Calculated properties

We ran rev-vdW-DF2 on the reaction MoF2* + H* → MoF* + HF* on Mo/N-terminated β-Mo2N(001) (remark: this method puts whole depositions too far uphill) and found that its reaction energy for separately adsorbed reactants and products is 1.68 eV.
We ran RPBE//rev-vdW-DF2 on the reaction Rh(CH2CHCHCH2)* → Rh(CH2CHCCH2)* + H* on Rh(111) and found that its forward barrier E_a,fwd, referenced to the adsorbed reactant is 0.78 eV.
We ran transition-state theory on rev-vdW-DF2//r2SCAN+rVV10 on the reaction Si3H8(g) → Si2H5* + SiH3* (dissociative adsorption) at the two atoms of one dimer (bare Si and bare Si) on otherwise H-covered Si(001) with a (2×1) reconstruction (2.36 nm² cell) (remark: r2SCAN+rVV10 missed its lab check on barriers; a lower path may exist) and found that its log10 of the rate constant in s⁻¹ from the adsorbed state at 800 °C is 10.4 and its log10 of the rate constant in s⁻¹ from the adsorbed state at 1000 °C is 10.8.
When a C atom (bonded to 3 H and Al; one of 2 alike) of intact adsorbed AlMe2Cl on bare amorphous Al2O3 (coverage 0.90 per nm²) is calculated with PBEsol ΔSCF on r2SCAN+rVV10 geometries (remark: not checked against measurements; one small patch, and a learned potential made the glass; at best metastable, as a reacted form is lower), the C 1s BE shift from the vapor-phase Me2AlCl value for C with bonds to 3 H and Al is -1.08 eV.
We ran r2SCAN+rVV10 on the reaction MoO2Cl2 → MoO2Cl* + Cl* (dissociative adsorption) on bare Mo(110) (1.12 nm² cell) (remark: not checked against measurements; other bonds change too) and found that its energy of reaction, from isolated reactants to product is -4.93 eV.
When an In atom (bonded to 5 O; 3.84 Å from the defect) at an O vacancy holding two H (charge 0; as two H on metals; the missing O was bonded to 2 In, 1 Ga and 1 Zn; nearest metals Ga at 1.7 Å, Zn at 2.1 Å, In at 2.5 Å, In at 2.8 Å and Ga at 2.9 Å) in amorphous InGaZnO4 of low density (5.53 g/cm³) is calculated with HSE06 on r2SCAN geometries (remark: such values missed their lab check, which had only other elements; a learned potential made the glass), the ¹¹⁵In nuclear quadrupole coupling constant (C_Q) is 343 MHz.
When the etch step (*O)SiF3 + HBr(g) → *OH + SiBrF3(g) (HBr breaking the last Si-O back bond; once the site has reacted with 2 HF) on amorphous SiO2 surface bearing 4.1 OH per square nanometer (at the Si that starts bonded to F at 1.56, F at 1.57, F at 1.57 and O at 1.60 Å, whose 1.60 Å bond breaks, 1.45 nm² cell) is calculated with transition-state theory on r2SCAN+rVV10 (remark: this method missed its lab check on barriers; a lower path may exist; one patch of a glass that a learned potential made; one site of one small amorphous model; the surface is metastable, as it has a lower form), the log10(r/s⁻¹) for barrier crossing per vacant site from the gas at 1 Torr and 25 °C is -13.6, the log10(r/s⁻¹) for barrier crossing per vacant site from the gas at 1 Torr and 250 °C is -7.0, the log10(r/s⁻¹) for barrier crossing per vacant site from the gas at 1 Torr and 600 °C is -3.3, the log10 of the rate constant in s⁻¹ for reaction from the adsorbed state at 25 °C is -9.7, the log10 of the rate constant in s⁻¹ for reaction from the adsorbed state at 250 °C is -0.5 and the log10 of the rate constant in s⁻¹ for reaction from the adsorbed state at 600 °C is 4.3.
When the reaction Si-H + HF → Si-F + H2 of one molecule with one Si-H bond in hydrogenated amorphous silicon carbonitride (SiCN:H) with 39% H (modelled as Si36N22C28H54) (mean over 3 typical bonds) is calculated with r2SCAN on r2SCAN+rVV10 geometries (remark: barely checked against measurements; the glass is a bond-switching model; probably about 0.2 eV too low, to judge by coupled cluster on molecules), the reaction barrier measured from the free molecule and the empty glass is 1.25 eV and the barrier height from the molecule's lowest-energy configuration adjacent to the bond is 1.54 eV.
When monoclinic (P21/c) Hf0.5Zr0.5O2 with Gd on 6.25% of the cation sites, Sc on 6.25% of the cation sites and compensating vacancies on 3.12% of the O sites (stress-free, one quasi-random Hf14Zr14Gd2Sc2O62 cell) is calculated with r²SCAN, the average low-frequency dielectric constant at constant strain is 18.5, the smallest principal component of the clamped static dielectric tensor is 15.7, the intermediate principal static dielectric constant at constant strain is 19.0 and the highest principal static k value at fixed strain is 20.7.
When the aqueous half-reaction [Cu(C2H8N2)(H2O)3]²⁺ + e⁻ ⇌ [Cu(C2H8N2)(H2O)]⁺ + 2 H2O (ligand, in any protonation state: ethylenediamine) is calculated with LC-ωPBE-D3(BJ)/SMD//B3LYP-D4 with no outer waters and a literature proton hydration energy (remark: the same calculation in ωB97M-V/SMD missed its lab check; the method's mean absolute error on like measurements is 0.44 V), the standard redox potential (vs. SHE) is 0.34 V.
When V(O)–C(O) in monoclinic HfO2 (P21/c) (charge +1, spin 1/2, on the O site with 4 Hf at a mean 2.20 Å and the O site with 3 Hf at a mean 2.08 Å, about C1 symmetry, nucleus: C with 4 Hf at 2.12 to 2.37 Å, part of the defect and with the most spin) is calculated with r2SCAN on HSE06 geometries (remark: this charge is never the stable one; in a test radical the isotropic part was over 25% off the all-electron value), the isotropic HFCC for ¹³C is 79.7 MHz and the axial component b of the carbon-13 hyperfine tensor (A∥ = a + 2b) is 59.5 MHz.
We ran PBEsol ΔSCF on r2SCAN+rVV10 geometries on a surface Co atom (bonded to 7 Si, and to Si of the adsorbate; 0.4 Å below the adsorbate-free surface's top heavy atom) beside reacted SiCl4 (split into Cl2Si (on Co) and 2 × Cl (on Co and Si)) on Si-terminated bare CoSi2(111) surface (outermost trilayer Si-Co-Si) (coverage 0.91 per nm²) (remark: its lab check passed, but had no case like this; its calibration, in a metal, may not carry over; other products may be lower) and found that its BE(Co 2p3/2) relative to the Fermi edge with single-line experimental calibration is 778.97 eV.
When Al/Rh-terminated RhAl(110) with one Rh atom 4.3 Å below the surface replaced by Ni is calculated with rev-vdW-DF2, the z(Ni) − z(top atoms of clean surface) is -4.34 Å, the off-site displacement of Ni is 0.00 Å, the shortest Ni–Al distance is 2.57 Å, the shortest Ni–Rh distance is 2.93 Å, the net Bader charge of Ni is -1.02 e and the maximum displacement of the host atoms is 0.03 Å.
When CH2CHC adspecies on the Si termination of TaSi2(10-12) is calculated with rev-vdW-DF2 (remark: the surface itself rearranges), the net atoms-in-molecules (AIM) charge of the adsorbate is -1.84 e, the work function shift on adsorption at 1 adsorbate per 1.53 nm² is -0.32 eV and the highest harmonic wavenumber of the adsorbate is 3027 cm-1.
We ran PBEsol ΔSCF on r2SCAN+rVV10 geometries on a C atom (bonded to H and 2 C; C-C 1.35 to 1.50 Å) of gaseous 1-isopropylcyclopentadiene (iPrCpH) (isolated molecule) and found that its C 1s binding energy (referenced to the vacuum level, calibrated to one measured line) is 289.77 eV and its C 1s XPS peak shift in binding energy, referenced to C with 4 bonded H neighbours in CH4 vapour is -1.07 eV.
We ran PBE0-D3(BJ) on the gas-phase reaction Cu(dmap) + H2O → Cu(OH) + Hdmap (dmap: 1-dimethylamino-2-propoxo) (remark: not checked against measurements; the saddle lies below the separated products; the reactants first form a complex; the barrier from the reactants' complex may be much higher) and found that its enthalpy of activation at 298 K (one step, relative to separated reactants) is -73.9 kJ mol⁻¹ and its entropy of activation at 298 K and 1 bar (elementary step, from separated reactants) is -165 J/(mol K).